Computed values

r2SCAN run on orthorhombic BaCu3Ga2 (Cmcm, #63) finished: computed band gap = 0.00 eV
r²SCAN+U run on MgNiO2 (R-3m) finished: volume = 9.2 Å³/atom
HSE06 run on orthorhombic AgCd2InS4 (Pmn2_1, #31) finished: computed least direct gap = 1.87 eV
r²SCAN+rVV10 run on triclinic S3Sb8Se9(012) slab (P-1, #2) finished: surface energy = 0.28 J/m2
r2SCAN run on Ca3Ni4B4N3 (I4/mmm) finished: energy of the cheapest swap of two unlike atoms = 3.02 eV
r²SCAN+rVV10 run on tetragonal Ba3Sn2(103) slab (P4_32_12, #96) finished: surface energy = 0.65 J/m2
r²SCAN+rVV10 run on trigonal GeO6TeZn (P312, #149) finished: formation energy = -1.50 eV/atom
HSE06 with spin-orbit coupling run on Ga4SbAs3 (P-43m) finished: computed band gap = 0.67 eV; vs measured: GaAs0.75Sb0.25 (alloy, F-43m): band gap = 1.08 eV (film, 300 K, photoemission)
HSE06 run on monoclinic P6Pt4Sr (C2/c, #15) finished: computed least direct gap = 0.96 eV, computed band gap with spin-orbit coupling = 0.84 eV
r²SCAN+rVV10 run on monoclinic S5Se2Y5 (C2/m, #12) finished: elongation of the equilibrium shape = 1.03, flatness of the equilibrium shape = 1.142, share of the equilibrium shape on its main form of face = 47 %, mean surface energy of the equilibrium shape = 0.79 J/m², formation energy of a 5 nm particle = -2.179 eV per atom, sphericity of the equilibrium shape = 0.88
r²SCAN+rVV10 run on monoclinic La4N3 (C2/m, #12) finished: largest atomic moment = 0.04 μB, magnetisation = 0.06 T, size of the spin polarisation at Fermi level = 4 %
r2SCAN run on rhombohedral As2Cu4Sr (R-3m, #166) finished: density = 6.93 g/cm³, energy above competing phases = 28 meV/atom, cohesive energy = 3.71 eV/atom, states at Fermi level = 0.21 per eV per atom
r2SCAN run on NiBe (Pm-3m) finished: spin polarisation of the current, negative for the minority spin = 0.00 %, lowest plasma frequency of any direction = 6.59 eV, highest plasma frequency of any direction = 6.59 eV, resistivity times mean free path = 7.5 10⁻¹⁶ Ω m², resistivity times mean free path, along the best axis = 7.5 10⁻¹⁶ Ω m², resistivity times mean free path, along the worst axis = 7.5 10⁻¹⁶ Ω m²
r2SCAN run on orthorhombic Cu2Li4Sr (Cmmm, #65) finished: density = 2.79 g/cm³, energy above competing phases = 47 meV/atom, cohesive energy = 2.25 eV/atom, states at Fermi level = 0.38 per eV per atom
r2SCAN run on trigonal AlFe2O6 (P321, #150) finished: bulk modulus = 200 GPa
r2SCAN run on Tm2Ni2In (Cmmm), (111) surface, no spin finished: work function = 3.70 eV